Calculated properties

* Sr3Ca5Ni2S12 in R32: DFT (LDA) (remark: doubtful: it includes the strain energy of another functional's geometry) energy of mixing from Ca4NiS6 and Sr4NiS6 in the R-3c structure -2.570 meV/atom